Calculated properties

We ran SCAN on La$_{3}$RuSn (space group Pm$\bar{3}$m) and found that its formation energy from the elements is -0.6 eV per atom.
When Mn$_{2}$RuC$_{6}$As$_{6}$ (space group P$\bar{3}$1m) is calculated with WC (remark: not the ground state; doubtful: it includes the strain energy of another functional's geometry), the formation energy from the elements is 1.4 eV per atom.
We ran SevenNet-l3i5 (machine-learned potential) on calcium titanium sulfide (CaTiS$_{3}$) (space group Pm$\bar{3}$m) and found that its formation energy from the elements is -1.4 eV per atom.
When Ti$_{7}$Ni (space group I4/mmm) is calculated with HSE (remark: doubtful: it includes the strain energy of another functional's geometry), the formation energy from the elements is 0.1 eV per atom.
We ran rev-vdW-DF2 on GeAs$_{4}$S$_{7}$ (space group P$\bar{3}$m1) and found that its formation energy from the elements is -0.2 eV per atom.
We ran r²SCAN on ordered Pt$_{2}$AuSe$_{1.5}$S$_{1.5}$ (space group P3m1) and found that its formation energy from the elements is -0.3 eV per atom.
When Cr2Co3Cu (space group P4/mmm) is calculated with r²SCAN (remark: doubtful), the formation energy from the elements is 0.3 eV per atom.
When Fe$_{4}$O$_{5}$ (space group Cmcm) is calculated with vdW-DF-cx (remark: not the ground state; doubtful: it includes the strain energy of another functional's geometry), the formation energy from the elements is -1.3 eV per atom.
We ran r²SCAN+rVV10 on Ge2PbCl7F (space group Cm) and found that its formation energy from the elements is -1.2 eV per atom.
When Ti$_{6}$ZnSn (space group P4/mmm) is calculated with SOGGA (remark: doubtful: it includes the strain energy of another functional's geometry), the formation energy from the elements is -0.2 eV per atom.
We ran GGA-PBEsol on Hf$_{3}$ScSb$_{2}$ (space group P$\bar{4}$m2) and found that its formation energy from the elements is -0.5 eV per atom.
We ran HSE on In3Ga2Sb4As (space group I-4m2) (remark: doubtful: it includes the strain energy of another functional's geometry) and found that its formation energy from the elements is -0.2 eV per atom.
We ran PET-OMat-S (machine-learned potential) on Ti2PdAg (space group Fm-3m) and found that its formation energy from the elements is -0.2 eV per atom.
When Y3Ru2Al (space group P4/mmm) is calculated with GGA-PBEsol, the formation energy from the elements is -0.3 eV per atom.
When K$_{6}$Na$_{6}$BiP$_{3}$ (space group Cm) is calculated with WC (remark: doubtful: it includes the strain energy of another functional's geometry), the formation energy from the elements is -0.4 eV per atom.
When Pb4S3Te (space group C2/m) is calculated with BLYP (remark: doubtful: it includes the strain energy of another functional's geometry), the formation energy from the elements is -0.6 eV per atom.